* Sn<sub>4</sub>BaLi<sub>4</sub>Te<sub>7</sub> (P-3m1, No. 164), gap: HSE06, wavelength: 589, thickness: 30: r2SCAN with independent particles and HSE06's gap spread in the absorption edge across light polarizations 0.03 eV, linear absorption coefficient at a wavelength of 589 nm 25.62 per μm, theoretical maximum solar cell efficiency for a film 30 nm thick 14.9 %, high-frequency dielectric constant ε<sub>∞</sub> in the independent-particle approximation 13.42
* CaSnSiS4 (Pnma), gap: HSE06, wavelength: 589, thickness: 500: r2SCAN with independent particles and HSE06's gap spread in the absorption edge across light polarizations 0.03 eV, linear absorption coefficient at a wavelength of 589 nm 0.00 per μm, high-frequency dielectric constant ε<sub>∞</sub> in the independent-particle approximation 5.59, ν<sub>d</sub> 11.4
* ordered Hf<sub>0.5</sub>Zr<sub>0.5</sub>OSe (R3, No. 146): r2SCAN with independent particles and HSE06's gap spread in the absorption edge across light polarizations 0.01 eV
* Cs2ScInBr6 (Fm-3m), gap: G0W0, wavelength: 589, thickness: 500: r2SCAN+rVV10 with independent particles and G0W0's gap spread in the absorption edge across light polarizations 0.00 eV, linear absorption coefficient at a wavelength of 589 nm 0.00 per μm, high-frequency dielectric constant ε<sub>∞</sub> in the independent-particle approximation 3.38, ν<sub>d</sub> 23.1
* AlLi<sub>2</sub>O<sub>2</sub>F (P-3m1, No. 164), gap: HSE06, wavelength: 589, thickness: 500: r2SCAN with independent particles and HSE06's gap spread in the absorption edge across light polarizations 0.37 eV, linear absorption coefficient at a wavelength of 589 nm 0.00 per μm, high-frequency dielectric constant ε<sub>∞</sub> in the independent-particle approximation 2.51, ν<sub>d</sub> 95.2
* SbSCl (P21/m): r2SCAN+D4 with independent particles and HSE06's gap spread in the absorption edge across light polarizations 0.44 eV
* ordered K<sub>0.5</sub>Na<sub>0.5</sub>B<sub>5</sub>C (I4mm, No. 107), gap: G0W0, wavelength: 1550, thickness: 500: r2SCAN with independent particles and G0W0's gap spread in the absorption edge across light polarizations 0.02 eV, linear absorption coefficient at a wavelength of 1550 nm 0.00 per μm, theoretical maximum solar cell efficiency for a film 500 nm thick 0.2 %, high-frequency dielectric constant ε<sub>∞</sub> in the independent-particle approximation 5.51
* antimony selenobromide (Pnma, No. 62): r2SCAN with independent particles and HSE06's gap spread in the absorption edge across light polarizations 0.21 eV
* rhombohedral germanium selenide: an independent-particle absorption spectrum (r2SCAN+rVV10, shifted to G0W0's gap) spread in the absorption edge across light polarizations 0.06 eV, theoretical maximum solar cell efficiency for a film 500 nm thick 19.3 %, linear absorption coefficient at a wavelength of 1064 nm 5.14 per μm, birefringence at 1064 nm 0.413, index of refraction at 1064 nm 5.60, calculated offset of the absorption edge above E<sub>g</sub> 0.12 eV; vs observed: GeSe (Pnma): refractive index = 4.25 (at 589 nm)
* N<sub>3</sub>H<sub>20</sub>Si<sub>4</sub>Cl<sub>3</sub> (P2, No. 3), gap: HSE06, wavelength: 589, thickness: 500: r2SCAN+rVV10 with independent particles and HSE06's gap spread in the absorption edge across light polarizations 1.75 eV, linear absorption coefficient at a wavelength of 589 nm 0.00 per μm, high-frequency dielectric constant ε<sub>∞</sub> in the independent-particle approximation 3.35, ν<sub>d</sub> 19.0
* CuRbO (I4/mmm, No. 139): r2SCAN with independent particles and HSE06's gap spread in the absorption edge across light polarizations 0.73 eV
* titanyl bromide (Imm2, No. 44), gap: HSE06, wavelength: 589, thickness: 500: r2SCAN with independent particles and HSE06's gap spread in the absorption edge across light polarizations 0.55 eV, linear absorption coefficient at a wavelength of 589 nm 0.00 per μm, theoretical maximum solar cell efficiency for a film 500 nm thick 4.9 %, high-frequency dielectric constant ε<sub>∞</sub> in the independent-particle approximation 4.73, ν<sub>d</sub> 10.7
* ordered Zr<sub>0.5</sub>Ti<sub>0.5</sub>O<sub>2</sub> (I4<sub>1</sub>/amd, No. 141): an independent-particle absorption spectrum (r2SCAN, shifted to HSE06's gap) spread in the absorption edge across light polarizations 0.05 eV, linear absorption coefficient at a wavelength of 589 nm 0.00 per μm, birefringence at 589 nm 0.145, calculated offset of the absorption edge above E<sub>g</sub> 0.46 eV
* MoTaLiO<sub>6</sub> (P2<sub>1</sub>/c, No. 14), gap: G0W0, wavelength: 285, thickness: 500: r2SCAN with independent particles and G0W0's gap spread in the absorption edge across light polarizations 0.13 eV, linear absorption coefficient at a wavelength of 285 nm 25.73 per μm, theoretical maximum solar cell efficiency for a film 500 nm thick 0.2 %, high-frequency dielectric constant ε<sub>∞</sub> in the independent-particle approximation 5.50, ν<sub>d</sub> 16.8
* antimony selenoiodide (Pnma, No. 62): r2SCAN+D4 with independent particles and HSE06's gap spread in the absorption edge across light polarizations 0.23 eV
* ZrPbS<sub>3</sub> (Pnma, No. 62), gap: HSE06, wavelength: 589, thickness: 500: r2SCAN with independent particles and HSE06's gap spread in the absorption edge across light polarizations 0.02 eV, linear absorption coefficient at a wavelength of 589 nm 4.20 per μm, theoretical maximum solar cell efficiency for a film 500 nm thick 19.9 %, high-frequency dielectric constant ε<sub>∞</sub> in the independent-particle approximation 10.06